Computed values

| crystal | theory | TS Ti···O distance (bond cleavage) [Å] | absolute value of the transition-state imaginary frequency, frozen slab [1/cm] | net Bader charge of the adsorbate at the transition state [e] | ZPE correction to the forward barrier [eV] |
|---|---|---|---|---|---|
| reaction TiO(CH3CH(CH3)O)* → Ti(CH3CH(CH3)O)* + O* on N/Ti-terminated TiN(100) | rev-vdW-DF2 | 4.22 | 22 | -0.38 | -0.02 |